DFT results

We ran r²SCAN+rVV10 on H2S adsorbed on bare Si(100), with buckled dimers (p(2×2)) (coverage 0.85 per nm², intact) (remark: this method missed its lab check; at best metastable, as a reacted form is lower in r2SCAN+rVV10) and found that its energy of adsorption, negative when adsorption is favorable is -1.01 eV.
We ran r2SCAN on fluorine at the (110) twist boundary (Σ3) of bcc molybdenum (interstitial occupancy, solute areal density of 1.19×10¹⁴ cm⁻²) and found that its smallest distance between an fluorine atom and any molybdenum atom is 2.08 Å, its Q_Bader of solute F is -0.83 e and its solute-induced expansion normal to the boundary (relative to the clean boundary) is 0.07 Å.
When a freestanding 1.19-nm-diameter nanowire oriented along the [100] direction of NiSi [#62] (Ni24Si24 per period, 48 atoms in total) is calculated with PBEsol on rescaled r²SCAN geometries (remark: not checked against measurements), the E − E_bulk per atom at 0 K is 0.511 eV per atom and the energy relative to bulk, normalised to the nominal surface area (T = 0 K) is 2.06 J/m^2.
When an O atom (bonded to 2 In and 1 Ga; 3.18 Å from the defect) at an O vacancy (charge 0; the missing O was bonded to 3 In and 1 Ga; nearest metals Ga at 1.5 Å, In at 1.8 Å, In at 2.4 Å, In at 3.3 Å and Ga at 3.3 Å) in a-InGaO (In:Ga = 3:1) is calculated with r2SCAN (remark: not checked against measurements; a learned potential made the glass; with the core hole its sign may differ), the initial-state contribution to the O 1s binding energy shift from the average over O atoms in the defect-free film is 0.23 eV and the initial-state ΔBE(O 1s) vs. the same atom without the defect is -0.09 eV.
We ran harmonic transition-state theory on r²SCAN+rVV10//rev-vdW-DF2 on the reaction cyclo[CH2CH2CH2CH2CH2]* → cyclo[CH2CH2CH2CH2CH]* + H* on Si-terminated C49-TiSi2(021) (axes a < c < b) (remark: the same calculation in rev-vdW-DF2 missed its lab check on barriers) and found that its log10 of the forward rate constant in s⁻¹ at 200 °C is -0.4, its log10 of the forward rate constant in s⁻¹ at 300 °C is 1.8, its log10 of the forward rate constant in s⁻¹ at 400 °C is 3.4, its log10 of the reverse reaction rate per site in s⁻¹ at unit coverages and 300 °C is -3.7 and its log10 of the fraction of gas-phase collisions with the surface that lead to reaction at 300 °C is -10.7.
We ran r²SCAN + Boltzmann transport with a constant mean free path on Ta2Se3 [P21/m] (r2SCAN structure, axes b < a < c) (remark: this method missed its lab check; a component's sign depends on the scattering that is assumed; the bands' parts of the mean Hall coefficient nearly cancel, so unequal scattering could change even its sign; so anisotropic that a polycrystal's value can lie far from the mean) and found that its 295 K ordinary Hall coeff. (low field, avg. over directions, − for electrons, + for holes) is 3.62 ×10⁻¹⁰ m³/C.
When lanthanum replacing zirconium (La_Zr) in HfZrO4 [#65] is calculated with r2SCAN, the shortest La–O bond length, q = 0 is 2.27 Å and the La off-site displacement, q = 0 is 0.35 Å.
We ran transition-state theory on ωB97M-V//r²SCAN+rVV10 on the reaction O-H* + Ru(tmm)(CO)3 → O-Ru(CO)3(tmm·H)* (Ru(tmm)(CO)3 = tricarbonyl(trimethylenemethane)ruthenium) at a full inhibitor layer of (tert-butyl)(dimethylamino)dimethylsilane (bound by SiMe2(tBu)(NMe2) + H* → SiC6H15* + C2H7N; 2.1 per nm²), less one molecule per cell, on amorphous SiO2 with 4.1 OH per nm² (1.45 nm² cell, gas at 10 Pa) (remark: not checked against measurements; from a constrained structure, not a true saddle; one patch of a glass that a learned potential made; the slab has a lower form; with estimated vibrations) and found that its activation energy of the reaction from the adsorbed state, from the local Arrhenius slope at 250 °C is 1.25 eV, its log k (base 10, k in s⁻¹) for the surface reaction from the adsorbed state at 250 °C is -0.1, its log10 of the reverse rate constant in s⁻¹ at 250 °C is 2.0 and its lg(r_f / s⁻¹) per site, reverse reaction excluded, T = 250 °C is -7.4.